ordered Mg0.75Zn0.25O in Cmmm, #65, aluminum atom occupying a magnesium lattice site (Al_Mg), crystallographic site 2a located at 0, 0, 0 by hybrid DFT (HSE06) => transition level above valence band (+1/0) 5.26 eV, transition level below conduction band (+1/0) 0.03 eV
lanthanum(III) hypophosphite (La(H2PO2)3) in P-1, #2, (101) surface plane, H (out of H2O) termination above PO, H, H, H, HO (out of H2O) and PO, from the bulk band edges by hybrid DFT (HSE06) => electron affinity 0.3 eV
Cd4BeS5 in I-4, #82, aluminum atom occupying a beryllium lattice site (Al_Be), in the growth limit that most favours this defect by r2SCAN with HSE06 band edges => formation energy with Fermi level in mid gap -0.90 eV
B4 zinc(II) oxide, fluorine–tin defect pair (F_O–Sn_Zn) by DFT (r2SCAN) => lowest energy found relative to the nearest pair (charge +3, 3.23 Å apart) -0.32 eV, lowest energy found relative to the nearest pair (charge +3, 3.79 Å apart) -0.46 eV, lowest energy found relative to the nearest pair (charge +3, 4.57 Å apart) -0.53 eV
wurtzite beryllia in P63mc, #186, lithium atom occupying a beryllium lattice site (Li_Be) by hybrid DFT (HSE06) (remark: further charges may be stable) => zero phonon line (electron capture at charge 0) 8.74 eV, relaxation energy (electron capture at charge 0) 1.29 eV, mean phonon energy (electron capture at charge 0) 107 meV, lower bound on the Huang Rhys factor (electron capture at charge 0) 12.1, classical barrier to nonradiative capture (electron capture at charge 0) 10.70 eV, emission peak if radiative (electron capture at charge 0) 7.44 eV
ordered Cd0.5Zn0.5Se in Cm, #8, missing cadmium atom (v_Cd), crystallographic site 2a located at 0, 0, 0 by r2SCAN+rVV10 with HSE06 band edges => unpaired electrons (charge +2) 0.00, unpaired electrons (charge -1) 1, unpaired electrons (charge -2) 0.00
BaGe2 in Pnma, Ge vacancy, site 4c at 0.42 0.25 0.59, in the growth that favours it most by r2SCAN with HSE06 band edges => formation energy with Fermi level in mid gap 0.70 eV
(10-14) YAgTeS surface in R-3m, #166, S termination above Ag, from the bulk band edges by hybrid DFT (HSE06) => electron affinity 3.2 eV